First-principles data

Compound & Space group & Case & Functional & Remark & Result \\
\hline
amorphous InGaZnO4 with 6.9 OH per nm² & - & reaction OH* + BuSH → SBu* + H2O (BuSH = butanethiol), 1.16 nm² cell & optB88-vdW//r2SCAN+rVV10 & not checked against measurements; one patch of a glass that a learned potential made; the slab has a lower form & ΔE, separated reactants → adsorbed products -0.72 eV; reaction energy to the fully separated products, referenced to the separated reactants -0.59 eV; desorption energy E$_{des}$ of the gas-phase product 0.14 eV \\
removal of one hydrogen atom from an isolated AsH$_{2}$(NCO) molecule to leave AsH(NCO) & - & - & CCSD(T)//ωB97X-D3(BJ) & not checked against measurements & 0 K bond dissociation energy 2.94 eV \\
CsCl-type NiAl(111), Al termination, smooth bare surface & - & (1×1) surface cell & DFT-r2SCAN & - & Δd$_{12}$ 1.6 % \\
amorphous phase of In-Ga-Zn-O with 3:2:1 cation stoichiometry & - & O atom (bonded to 2 In and 2 Zn; to 3 In and 2 Zn without the defect; 3.13 Å from the defect) at interstitial H (charge -1; as a hydroxyl; nearest metals Ga at 2.3 Å, Zn at 2.5 Å, Ga at 2.6 Å, In at 2.8 Å and In at 2.8 Å) & LAK on r2SCAN geometries & such values missed their lab check; a learned potential made the glass; metals trap two of the electrons, and in HSE06 such forms are almost never as stable as charge +1; includes a lasting rearrangement of the glass & ¹⁷O quadrupolar coupling constant C_Q 1.92 MHz \\
ScF$_{3}$(100) at its fivefold site & - & ligand transfer F* + Hacac → acac* + HF, which hands acac to a top Sc atom (originally bonded to 5 F), in-plane supercell area: 1.62 nm2 & r2SCAN+rVV10 & - & length of the newly formed O-Sc bond in the product 2.01 Å \\
Cu(111) (clean surface) & - & reaction pyrrole → C4H4N* + H* (by C-H scission), 0.88 nm² periodic slab model & RPBE//r2SCAN+rVV10 & r2SCAN+rVV10 missed its lab check on barriers & barrier height measured from the adsorbed state 1.41 eV; transition-state energy referenced to the reactants at infinite separation 1.78 eV \\
boron arsenide & F$\bar{4}$3m & intrinsic stacking fault (ISF) on (111), ε$_{⊥}$ = −3% (tension positive), energies as enthalpies at the resulting constant normal stress & PBEsol on r2SCAN geometries & - & electron potential-energy step across the fault, towards the cation face -0.084 eV \\
polar orthorhombic (Pca21) Hf$_{0.5}$Zr$_{0.5}$O$_{2}$ with Al on 12.5% of the cation sites and W on 6.25% of the cation sites & - & σ = 0, Hf$_{13}$Zr$_{13}$Al$_{4}$W$_{2}$O$_{64}$ SQS (one configuration), monodomain, direction 1 = longest axis, direction 3 = +P defined from the fluorite structure & DFT-PBEsol & not checked against measurements & film piezoelectric modulus d33,f under substrate clamping, along c -7.02 pm/V \\
gaseous dioxane & - & name: 1,4-dioxane & r2SCAN-D4//ωB97X-D3(BJ) & this method's mean absolute error is over its lab check's limit & vertical IP 8.78 eV \\
layered hexagonal (held flat) GaN with Ge on 6.25% of the cation sites and compensating vacancies on 2.08% of the cation sites & - & stress-free, one quasi-random Ga44Ge3N48 cell & r2SCAN+rVV10 & - & effective CN of Ga 3.5; mean bond length around Ga 1.932 Å; effective CN of Ge 3.8; mean bond length around Ge 1.878 Å; effective CN of N 3.5; mean bond length around N 1.929 Å \\
wurtzite aluminum nitride & P6$_{3}$mc & Ge at the Al position (GeAl), total spin moment of 1 μB in the 0 charge state and 0 μB in the -1 charge state & r2SCAN + one-dimensional multiphonon theory with HSE06 coupling & one charge is never the lowest (negative U); one vibration describes it poorly; near or past the s-wave limit, so it only shows fast capture; depends on where the coupling is taken; such values missed their lab check badly, and real capture can be far faster & direct multiphonon-emission cross section for conduction-band electron capture at 300 K, q = 0 2.2e-14 cm² \\
tantalum phosphide & I4$_{1}$md & self-supporting film (orientation (112), thickness 1.09 nm), thickness: 10 atomic layers, surfaces: nonequivalent, top termination: Ta & RPBE on rescaled r2SCAN geometries & functionals differ widely on its moments & N(E$_{F}$) 0.535 states/(eV atom) \\
β-Si$_{3}$N$_{4}$(0001) (6.0 NH$_{2}$/nm², 6.0 NH/nm²) & - & N atom (in Cl3H3MoN2; bonded to 2 H and N; accepting an H bond from N, donating an H bond to Cl) of the adsorbed product of the step N-MoCl4* + N2H4 → N-MoCl3(NHNH2)* + HCl (earlier: MoCl5 binds at N-H and loses Cl as HCl), adsorbed at a surface density of 0.67 × 10¹⁴ per cm² & PBEsol ΔSCF on r2SCAN+rVV10 geometries & not checked against measurements; the product may have lower forms & N 1s CLS vs. the N site with 2 H and one N as bonded neighbors in gas-phase N$_{2}$H$_{4}$ -2.68 eV \\
an isolated pair of neutral O and Pt atoms & - & lowest electronic state found, classical scattering by the repulsive part of the potential, by centre-of-mass energy & scalar-relativistic ωB97M-V & not checked against measurements & diffusion cross section at 100 eV 2.86 Å²; diffusion cross section at 300 eV 1.79 Å²; diffusion cross section at 1000 eV 0.955 Å²; diffusion cross section at 3000 eV 0.466 Å² \\
O$_{2}$ interstitial in amorphous In-Zn oxide with a cation ratio of In:Zn = 1:2 & - & at a site beside a void where it rests at charge 0 as a triplet O2 molecule, with O bonded to no metal, and O bonded to Zn at 2.34 Å, Zn at 2.44 Å & DFT-r2SCAN & a learned potential made the glass; not checked against measurements, and a related check on crystals missed; one site in one model; includes a lasting rearrangement of the glass & (-/0) level's depth below the conduction band minimum 0.22 eV \\
H_i in a-In-Zn-O (In:Zn = 1:1) & - & S4 (162-atom structural model) & HSE06 + transition-state theory with r2SCAN prefactors & a learned potential made the glass; the activation energy is too high, to judge by measurements; corrected for the glass's own relaxation & common logarithm of the defect's diffusion coefficient in cm² s⁻¹, charge state +1, 100 °C -20.7; common logarithm of the defect's diffusion coefficient in cm² s⁻¹, charge state +1, 200 °C -16.7; common logarithm of the defect's diffusion coefficient in cm² s⁻¹, charge state +1, 300 °C -14.1; common logarithm of the defect's diffusion coefficient in cm² s⁻¹, charge state +1, 400 °C -12.3 \\